Simulation summary

- near-interfacial V_O defect with one H atom added, a-Al2O3 on a-SiO2, within non-crystalline Al2O3, 5.2 Å from interface no. 1: hybrid DFT (HSE06) (remark: one site in one model; the glass itself may hold the carrier; includes a wider rearrangement of the stack; its depth differs with its charge; this method missed its lab check) defect level (+1/-1) above E_V of a-Al2O3 5.13 eV
- O vacancy in the interfacial region of orthorhombic HfO2(100) on amorphous Al2O3, o-HfO2, 0.8 Å from interface 1, 1×Al + 2×Hf coordination: hybrid DFT (HSE06) (remark: one site in one model; this method missed its lab check) defect level (+1/0) above E_V of a-Al2O3 4.32 eV, energy from the +1/0 transition level up to the amorphous Al2O3 CBM 1.12 eV, thermodynamic transition level (0/-1) with respect to the valence band maximum of orthorhombic HfO2 5.50 eV, (0/-1) thermodynamic charge transition level referenced to the conduction-band minimum of orthorhombic HfO2, positive downward 0.53 eV, defect level (0/-1) above E_V of a-Al2O3 5.17 eV, energy from the 0/-1 transition level up to the amorphous Al2O3 CBM 0.26 eV